DFT results

| Compound | Symmetry | experiment | Method | Shear elastic modulus [GPa] | E-modulus [GPa] | Poisson's ratio (μ) | Crystal density [g/cm^3] | Bulk modulus (K) [GPa] | Universal anisotropic index |
|---|---|---|---|---|---|---|---|---|---|
| Co$_{2}$FeGe | P4/mmm | - | r²SCAN | 101 | 258 | 0.28 | 8.77 | 198 | 0.49 |
| PtCu$_{2}$Zn | P4/mmm | - | r²SCAN | 72.7 | 192 | 0.32 | 12.5 | 181 | 0.67 |
| CeNiSn | Pnma | - | r²SCAN | 28.6 | 75.9 | 0.33 | 8.13 | 71.9 | 2.2 |
| Sr$_{3}$Al$_{2}$N$_{4}$ | C2/c | Sr3Al2N4 (orthorhombic): density = 4.38 g/cm³ (single crystal, calculated from lattice parameters) | r²SCAN | 57.4 | 145 | 0.26 | 4.52 | 101 | 0.61 |